Computed values

[DFT (r2SCAN)] TaV2Au2 in I4/mmm: plasma frequency = 3.41 eV, rms Fermi velocity = 3.60 ×10⁵ m/s, resistivity times mean free path = 16.2 ×10⁻¹⁶ Ω m², lowest plasma frequency = 2.66 eV, highest plasma frequency = 3.73 eV, resistivity times mean free path along best axis = 13.6 ×10⁻¹⁶ Ω m²
[DFT (r2SCAN)] Ag2TcF6 in P4_2/mnm: site moments (Tc) = 1.73 μB
[DFT (r2SCAN)] FeNi15Cu4 in P4/mmm, 57Fe Mössbauer spectrum: isomer shift against α-iron (Fe) = -0.05 mm/s, quadrupole splitting (Fe) = -0.09 mm/s, field gradient Vzz (Fe) = -0.51 ×10²¹ V/m², field gradient's asymmetry (Fe) = 0.00, spin moment in atomic sphere (Fe) = 3.13 μB
[DFT (r2SCAN)] Zr6Ru7Al16 in Fm-3m: states at the Fermi level per eV per atom of its element (Zr 4d) = 1.01, states at the Fermi level per eV per atom of its element (Ru 4d) = 0.63, states at the Fermi level per eV per atom of its element (Al 3p) = 0.23
[DFT (r2SCAN)] KPrPdO3 in C2/m: electrons per atom (filled shells, O 2p) = 5.0, band centre from the valence band top (filled shells, O 2p) = -2.80 eV
[DFT (r2SCAN)] NbCrNi6 in Pmm2: formation energy = -0.12 eV/atom
[r²SCAN+U] MgCr3(SO4)6 in R3: elastic constant (C15) = -0.9 GPa
[DFT (r2SCAN)] Y11Mg9Ag4 in Cmmm: mean Bader charge (Y) = 1.20 e, mean Bader charge (Mg) = -0.33 e, mean Bader charge (Ag) = -2.58 e
[DFT (r2SCAN)] Ba2Pt4AgAs3 in P-4m2: formation energy = -0.73 eV/atom
[DFT (r2SCAN)] Hf15Zr in P-6m2: mean Bader basin volume (Hf) = 22.6 Å³, mean Bader basin volume (Zr) = 19.6 Å³
[DFT (r2SCAN)] BiVO4 in C2: electron effective mass = 1.40 m_e
[r²SCAN+U] La2Mn2O7 in Fd-3m: mean spins with what they induce (Mn) = 3 μB
[r²SCAN+U] Mn3B7O13I in F-43c: elastic constant (C11) = 314 GPa, elastic constant (C12) = 81.9 GPa, elastic constant (C44) = 75.1 GPa
[DFT (r2SCAN)] FePt4Ag in P4/mmm: permittivity at 633 nm (ε1) = -14, permittivity at 633 nm (ε2) = 24
[r²SCAN shifted to the HSE06 gap] TlCr3V2S8 in Cm: refractive index at 589 nm (nearly perpendicular to the ab plane) = 3.40, refractive index at 589 nm (along b) = 3.52, refractive index at 589 nm (at 5° from a) = 4.10
[r²SCAN+rVV10] C11H10Br2O3 in P2_1: electron effective mass = 3.80 m_e
[DFT (r2SCAN)] Y3PuS6 in P2_1/m: mean Bader charge (Y) = 2.04 e, mean Bader charge (Pu) = 1.87 e, mean Bader charge (S) = -1.33 e
[DFT (r2SCAN)] Ba3SrGa in P4_2/mnm: electrons per atom (filled shells, Ba 5p) = 6.0, band centre from the Fermi level (filled shells, Ba 5p) = -14.56 eV, electrons per atom (filled shells, Ga 4s) = 1.6, band centre from the Fermi level (filled shells, Ga 4s) = -5.56 eV, electrons per atom (filled shells, Ga 4p) = 3.2, band centre from the Fermi level (filled shells, Ga 4p) = -1.06 eV
[DFT (r2SCAN)] La2Pd4CuAs3 in P-4m2: volume = 19.2 Å³/atom
[DFT (r2SCAN)] Tm4Ni13C4 in Cmmm: resistivity times mean free path along worst axis = 30.1 ×10⁻¹⁶ Ω m²
[DFT (r2SCAN)] YFe2B6 in Immm: states at the Fermi level per eV per atom of its element (Y 4d) = 0.11, states at the Fermi level per eV per atom of its element (Fe 3d) = 0.64, states at the Fermi level per eV per atom of its element (B 2p) = 0.097
[DFT (r2SCAN)] Sr4GaON3 in Pbca: distance to the next valence band = 0.00 eV
[DFT (r2SCAN)] V4AuGaC2 in P-6m2: states at the Fermi level per eV per atom of its element (V 3d) = 0.81, states at the Fermi level per eV per atom of its element (Au 5d) = 0.13, states at the Fermi level per eV per atom of its element (Ga 4s) = 0.004, states at the Fermi level per eV per atom of its element (Ga 4p) = 0.081, states at the Fermi level per eV per atom of its element (C 2p) = 0.033
[DFT (r2SCAN)] Y2CoRh in P4/mmm: field gradient Vzz (Y) = -2.93 ×10²¹ V/m², field gradient's asymmetry (Y) = 0.69, field gradient Vzz (Co) = -0.14 ×10²¹ V/m², field gradient's asymmetry (Co) = 0.00, quadrupole coupling size (Co) = 1.42 MHz, highest NQR line (Co) = 0.304 MHz